hexagonal RaGa(BO₃)F₂ [#176] was studied in r2SCAN meta-GGA, where its electron effective mass in the ab plane equals 0.44 m0 and its effective electron mass in the c direction equals 0.45 m0.

trigonal BaAlIrO₆ [#149] was studied in r2SCAN meta-GGA, where its electron effective mass in the ab plane equals 3.5 m0 and its effective electron mass in the c direction equals 4.9 m0.

Within r2SCAN meta-GGA, triclinic CsScH₂As₂O₈ [#2] is found to have a me* at 14° from [11̄1̄] of 0.54 m0, a me* at 14° from [11̄1] of 0.58 m0 and a me* at 15° from [110] of 0.63 m0.

Within r2SCAN meta-GGA, K2Ti2Sn2O7 [P-3m1] is found to have an electron effective mass in the ab plane of 0.90 m0 and an effective electron mass in the c direction of 3.5 m0.